DFT results

Sb substituting for Mo in TiMoN2 (space group P-6m2) (11.1% Sb) was studied in DFT (r2SCAN), where its density of states within about 0.4 eV of the Fermi level equals 0.320 states/eV per atom.
Within DFT (r2SCAN), Pd at the Ag position (Pd(Ag)) (site 1 of 2) in orthorhombic Ag3Sn (on 1 of 24 sublattice sites) is found to have a density of states within about 0.4 eV of the Fermi level of 0.258 states/eV per atom.
Hf at the Ti position (Hf(Ti)) (site 3 of 3) in trigonal Ti3VAl2C2 (space group P3m1, no. 156) (on 1 of 12 sublattice sites) was studied in DFT (PBEsol), where its density of states within about 0.4 eV of the Fermi level equals 0.443 states/eV per atom.
Within r2SCAN+rVV10, monoclinic ordered Si3.5Ge0.5C3 (space group Cm, no. 8) is found to have a density of states within about 0.4 eV of the Fermi level of 0.066 states/eV per atom.
Ta2W3Mo2 (space group Fmm2) was studied in DFT (PBEsol), where its density of states within about 0.4 eV of the Fermi level equals 0.520 states/eV per atom.
A Ba-on-Th substitution in ThNi2P2 (space group No. 129) (25% Ba) was studied in DFT-LDA, where its density of states within about 0.4 eV of the Fermi level equals 0.411 states/eV per atom.
Ag at the Ni position (Ag(Ni)) in B19′ NiTi (-1.5% equibiaxial strain parallel to (010), Ag doping level 8.33%) was studied in DFT (PBE), where its density of states within about 0.4 eV of the Fermi level equals 0.976 states/eV per atom.
Within DFT (r2SCAN), hexagonal Lu5Sc3Te (space group P-62m, no. 189) is found to have a density of states within about 0.4 eV of the Fermi level of 0.933 states/eV per atom and an energy of mixing from Lu8Te and Sc8Te in the P-62m structure of 21.65 meV/atom.
Within DFT (PBEsol), a neutral W-on-Ir antisite in WIrO6 (space group P4/mmm) (32-atom cell) is found to have a density of states within about 0.4 eV of the Fermi level of 0.373 states/eV per atom.
Within WC, monoclinic HfNbMo2Co4Si4 (space group Pm, no. 6) (remark: doubtful: the average over energy may be far from the value at the Fermi level itself, and can even change the other way) is found to have a density of states within about 0.4 eV of the Fermi level of 0.635 states/eV per atom.
Within DFT (PBE), Cl at the N position (Cl(N)) in rhombohedral Ti4C3N (space group R-3m, no. 166) (on 1 of 4 sublattice sites) is found to have a density of states within about 0.4 eV of the Fermi level of 0.274 states/eV per atom.
rhombohedral CuZn (space group R-3m, no. 166) was studied in AM05 (remark: doubtful), where its density of states within about 0.4 eV of the Fermi level equals 0.248 states/eV per atom.
Within DFT (r2SCAN), Se at the As position (Se(As)) in hexagonal Ca2Y2CAs2 (space group P-6m2, no. 187) (doped with 12.5% selenium) (remark: doubtful) is found to have a density of states within about 0.4 eV of the Fermi level of 0.175 states/eV per atom.
Pb at the In position (Pb(In)) in hexagonal LaPtIn (space group P-62m, no. 189) (doped with 16.7% lead) was studied in DFT (PBEsol), where its density of states within about 0.4 eV of the Fermi level equals 0.625 states/eV per atom.
C at the N position (C(N)) (next to 3 Hf and 3 Zr) in hexagonal ordered Hf0.25Zr0.75N (space group P-6m2, no. 187) (on 1 of 16 sublattice sites) was studied in DFT (r2SCAN), where its density of states within about 0.4 eV of the Fermi level equals 0.252 states/eV per atom.
tetragonal Ti3Pd5 (space group P4/mmm, no. 123) was studied in PW91, where its density of states within about 0.4 eV of the Fermi level equals 0.820 states/eV per atom.